First-principles data

Crystal  Symmetry  Case  Theory  Remark  Result
InCuO  Cmme  -  GGA-PBEsol  doubtful: the average over energy may be far from the value at the Fermi level itself, and can even change the other way  density of states within about 0.4 eV of the Fermi level 0.204 states/eV per atom
HgAsNI2  Amm2  fixed HgPNI2 cell  PBE0@PBE  -  theoretical smallest direct gap 2.818 eV
PtNiAl2  P4/mmm  -  GGA-PBEsol  without LO-TO splitting  top optical phonon 385 cm⁻¹
ScPb2VO6  P4/mmm  -  GGA-PBE  -  energy of formation -2.0 eV per atom